We ran hybrid DFT (HSE06) on the point defect Co_Cu (next to 8 Al and 2 Ru) in Al8Cu2IrRu (P422) (on 1 of 8 sublattice sites) and found that its substitution energy is -0.48 eV.
When the point defect Ag_Sr in TiZrSr2O6 (C2/m) (on 1 of 6 sublattice sites) is calculated with r2SCAN+D3(BJ), the substitution energy is 7.87 eV.
When the point defect Si_Ga in GaZnCu6 (P-6m2) (on 1 of 6 sublattice sites) is calculated with DFT (PBEsol), the substitution energy is 0.05 eV.
When the point defect Nb_Zr in Al4ZrHf (F-43m) (on 1 of 4 sublattice sites) is calculated with DFT (LDA) (remark: doubtful: it includes the strain energy of another functional's geometry), the substitution energy is 0.84 eV.